Formula; System; Method; Remark; Result
rearranged form of bare β-Ga2O3(010), after replacing 0.7 O per nm² by S; in-plane supercell area: 1.37 nm2; r2SCAN+rVV10; -; back-bond scission count per cell 0.0
zinc monoxide (ZnO); defect pair of Al substituting for Zn and a Zn monovacancy, charge 0, spin 1/2, about C1 symmetry, nucleus: O with 4 Zn at 1.97 to 1.99 Å, 3.0 Å from the atom with the most spin; hybrid DFT (HSE06); -; PAW-sphere p spin population of the atom 0.027 electrons
fluorinated α-Al2O3(0001) (15.3 bridging F/nm²); "surface F atom (bonded to N of the adsorbate; 1.5 Å above the adsorbate-free surface's top heavy atom) beside reacted NH (turned into FHN (with F from the slab, on Al)), surface concentration Γ = 0.73 nm⁻²"; r2SCAN on r2SCAN+rVV10 geometries; other products may be lower; "initial-state Bader charge of F (no core hole) -0.34 e; Bader charge on core-ionised F, counting the hole's positive charge 0.19 e"
In-Zn-O in the amorphous phase (In:Zn at. ratio 5:1); O atom (bonded to 3 In and 1 Zn at 2.03 to 2.21 Å), defect-free, melt-quenched sample 1; LAK on r2SCAN geometries; "such values missed their lab check; a learned potential made the glass; the sign means little, as η is near 1"; oxygen-17 quadrupolar coupling C_Q 1.97 MHz